DFT results

At the r2SCAN+rVV10 level, the ML h-BN/Zn(0001) interface shows an ideal work of separation (unrelaxed) of 0.324 J/m^2, a monolayer–substrate separation of 3.518 Å, a WF of the contact of 4.225 eV and a vacuum-level shift ΔE_vac upon sheet adsorption of -0.425 eV.
According to r2SCAN+rVV10, CeO2(110) grown on Ca3WO6(010) has a work of separation per unit area of 1.50 J/m^2, a closest atomic contact across the interface of 2.19 Å and an interface dipole of -1.43 eV.
At the r2SCAN+rVV10 level, a film of Al(111) on SrO-terminated cubic perovskite-structured SrTiO3(001) shows an equilibrium interfacial distance d0 of 2.43 Å.
At the r2SCAN+rVV10 with HSE06 band edges level, Ta2O5(100) grown on ilmenite-type CaSnO3(0001) shows a band offset VBM(film) − VBM(substrate) of -0.70 eV and a band offset CBM(film) − CBM(substrate) of -0.82 eV.